When CaAs3 (#2) is calculated with r2SCAN meta-GGA, the mean Bader charge (Ca) is 1.44 e and the mean Bader charge (As) is -0.48 e.
When ScSe (#194) is calculated with r2SCAN meta-GGA, the mean Bader charge (Sc) is 1.56 e and the mean Bader charge (Se) is -1.56 e.
We ran r2SCAN meta-GGA on Cs3KCd2Pb2 (#6) and found that its mean Bader charge (Cs) is 0.65 e, its mean Bader charge (K) is 0.73 e, its mean Bader charge (Cd) is -0.26 e and its mean Bader charge (Pb) is -1.09 e.
We ran r2SCAN meta-GGA on LaMgGe2 (#141) and found that its mean Bader charge (La) is 1.43 e, its mean Bader charge (Mg) is 1.31 e and its mean Bader charge (Ge) is -1.37 e.
We ran r2SCAN meta-GGA on Sr2MgIr2 (#15) and found that its mean Bader charge (Sr) is 1.29 e, its mean Bader charge (Mg) is 1.39 e and its mean Bader charge (Ir) is -1.98 e.
We ran r2SCAN meta-GGA on Ag4Te2S (#12) and found that its mean Bader charge (Ag) is 0.27 e, its mean Bader charge (Te) is -0.14 e and its mean Bader charge (S) is -0.79 e.
When La4SbAs3 (#47) is calculated with r2SCAN+rVV10, the mean Bader charge (La) is 1.66 e, the mean Bader charge (Sb) is -1.56 e and the mean Bader charge (As) is -1.69 e.
We ran r2SCAN meta-GGA on NbPd4Pt4 (#139) and found that its mean Bader charge (Nb) is 1.74 e, its mean Bader charge (Pd) is -0.04 e and its mean Bader charge (Pt) is -0.39 e.